Computed values

## Cu$_2$La$_3$Ge$_4$ (No. 12), -1.2% [100] uniaxial strain
DFT (PBEsol) results
cell volume per atom: 21.5 Å^3/atom

## Sc4FeZn (P4/mmm)
MACE-MPA-0 (machine-learned potential) results
cell volume per atom: 19.9 Å^3/atom

## Ag$_4$Hg (No. 71)
r2SCAN+rVV10 results
cell volume per atom: 17.7 Å^3/atom

## GaIn$_3$N$_3$Sb (No. 156), +1.5% [0001] uniaxial strain
GFN1-xTB (tight binding) results
remark: doubtful: this method may have relaxed the cell to another structure than the given one
cell volume per atom: 17.3 Å^3/atom